Cd2MgHg2ZnS6 (space group Cm, monoclinic) was studied in hybrid DFT (HSE06), where its average bond length from Hg to its 4 closest atoms equals 2.551 Å and its average bond length from Mg to its 4 closest atoms equals 2.457 Å.
Within DFT (r2SCAN), Cd3ZnHgSe4Te (space group Cm, monoclinic) is found to have an average bond length from Hg to its 4 closest atoms of 2.681 Å and an average bond length from Zn to its 4 closest atoms of 2.553 Å.
Within DFT (r2SCAN), Zn3HgW2O8 (space group P1, triclinic) is found to have an average bond length from Hg to its 4 closest atoms of 2.631 Å.
ZnHg5Te6 (space group I222) was studied in DFT (r2SCAN), where its average bond length from Hg to its 4 closest atoms equals 2.929 Å.
Within DFT (r2SCAN), BeCd2Hg2Te5 (space group P1) is found to have an average bond length from Hg to its 4 closest atoms of 2.845 Å.
Within DFT (r2SCAN), CdHg3Se3Te (space group Cm, monoclinic) is found to have an average bond length from Hg to its 4 closest atoms of 2.717 Å.
Within DFT (r2SCAN), Cd2Hg2S3Te (space group Pc, monoclinic) is found to have an average bond length from Hg to its 4 closest atoms of 2.639 Å and an average bond length from Cd to its 4 closest atoms of 2.623 Å.
Hg4Se2STe (space group Pm, monoclinic) was studied in DFT (r2SCAN), where its average bond length from Hg to its 4 closest atoms equals 2.698 Å.